{"formula": "gas-phase dissociative attachment (e + InCl2(NC4H8) → NC4H8⁻ + InCl2)", "case": "ligand: pyrrolidino", "xc": "r2SCAN-D4//ωB97X-D3(BJ)", "remark": "not checked against measurements", "reaction threshold energy from thermochemistry at 0 K [eV]": 1.57}
{"formula": "the gas-phase dissociative ionization e⁻ + Ru(acac)(CO)2 → Ru(acac)(CO)⁺ + CO + 2 e⁻", "case": "acac: acetylacetonato", "xc": "ωB97M-V//ωB97X-D3(BJ)", "remark": "not checked against measurements; far from the other functionals", "reaction threshold energy from thermochemistry at 0 K [eV]": 9.22}